Simulation summary

[HSE06] monoclinic InGaZnO4 (P2/m, No. 10), vacancy on the oxygen sublattice complexed with a vacancy on the zinc sublattice, Ga and Zn ordered in rows, charge +1, spin 1/2, on the O site with 2 Ga and 2 Zn at a mean 1.99 Å, about C1 symmetry, nucleus: O with 1 Zn at 2.03 Å and 3 In at 2.13 to 2.17 Å, 2.73 Å from the atom with the most spin: ¹⁷O isotropic hyperfine coupling constant = -4.39 MHz, axial component of the ¹⁷O hyperfine tensor, (A∥ − A_iso)/2 = -11.9 MHz, ¹⁷O NQCC = -1.18 MHz, EFG asymmetry parameter η = 0.88, spin-up minus spin-down electron count in the atom's Voronoi cell = 0.064 electrons, spin-up minus spin-down s occupation in the atom's PAW sphere = 0.001 electrons